Calculated properties

Crystal	Case	Method	Remark	Energy of mixing from Nb2CS2 and Ta2CS2 as such sheets [meV/atom]
TaNb$_3$C$_2$S$_4$	sheet	rev-vdW-DF2	doubtful: it includes the strain energy of another functional's geometry	-1.822